Calculated properties

bixbyite In2O3, Zn at the In position adjacent to a H interstitial defect, on In bonded to 6 O at 2.19 Å on average, magnetization 1 μB per cell at charge +1 and 0 μB per cell at charge 0, not the lowest-energy form at charge +1 / HISS (remark: the carrier changes its orbital on the way; the host also self-traps holes; from an extrapolated curve; such barriers missed their lab check, and real ones can be far lower) / classical activation energy for hole capture at charge 0, from the CC diagram 0.04 eV
4H-CSi, Mg at the Si position adjacent to a Si-on-C antisite, on the quasi-cubic site of C and the quasi-cubic site of Si, net spin 0 μB at charge 0 and 1 μB at charge -1 / DD-r2SCAN (remark: such barriers missed their lab check, and real ones can be far lower) / classical electron capture barrier at charge 0 from the configuration coordinate diagram 1.69 eV / nonradiative electron capture barrier in the Marcus approximation, charge state 0 before capture 1.79 eV / classical activation energy for hole capture at charge -1, from the CC diagram 1.56 eV / Marcus activation energy for hole capture by the defect in charge state -1 0.96 eV
monoclinic HfO2 (P21/c), C on O's site next to La on Hf's site, on the O site with 4 Hf neighbours at a mean 2.20 Å, net spin 0 μB at charge -1 and 1 μB at charge -2, in a metastable form at charge -2 / HISS (remark: a lower electronic state was found; from an extrapolated curve; such barriers missed their lab check, and real ones can be far lower) / classical electron capture barrier at charge -1 from the configuration coordinate diagram 0.12 eV / nonradiative electron capture barrier in the Marcus approximation, charge state -1 before capture 0.03 eV